First-principles data

formula & case & theory & remark & intensity-weighted ⟨ν̃_harm⟩ [cm^-1] \\
\hline
amorphous SiO2 with 4.1 OH per nm² & band of the Si-O stretch of OH bonded to Si (mixed with the bend of OH bonded to Si; motion of the slab's own bonds; the higher in wavenumber of 2 such; 2 modes per cell) at the reacting site before the step O-H* + (O)2MoCl3* → (O)3MoCl2* + HCl (earlier: MoCl5 binds at O-H and loses Cl as HCl, then the grafted group loses Cl as HCl to another O-H), 1.5 nm² cell & rev-vdW-DF2 & such values missed their lab check in r2SCAN+rVV10; one small patch, and a learned potential made the glass & 899 \\